CrMnRu in Imma, no. 74 | r²SCAN | Js 0.18 T | degree of spin polarisation at the Fermi energy 35 %
Ti3CrCo2 in Cmmm, no. 65 | r²SCAN | Js 0.31 T | degree of spin polarisation at the Fermi energy -13 %
Mn5Ru6Ga in Cmmm, no. 65 | r²SCAN | Js 1.08 T | degree of spin polarisation at the Fermi energy 40 %
Hf3Mn2Zn in P4/mmm, no. 123 | r²SCAN | Js 0.41 T | degree of spin polarisation at the Fermi energy -51 %
K3GdGe3O8(OH)2 in Pnma, no. 62 | r²SCAN | Js 0.29 T
NiPd2Pt in P4/mmm, no. 123 | r²SCAN | Js 0.39 T | degree of spin polarisation at the Fermi energy -58 %
CePt in Cmcm, no. 63 | r²SCAN | Js 0.26 T | degree of spin polarisation at the Fermi energy 54 %
FeRh12Pt3 in P4/mmm | r²SCAN | Js 0.17 T | degree of spin polarisation at the Fermi energy 1 %
Li4FeP6O18 in P1, no. 1 | r2SCAN+U | Js 0.13 T
BaVOF4 in Fdd2 | r2SCAN+U | Js 0.12 T
ZnV2O4 in P1 | r2SCAN+U | Js 0.21 T
Sr6P2NSe in P21/c | r2SCAN+rVV10 | Js 0.038 T | degree of spin polarisation at the Fermi energy 84 %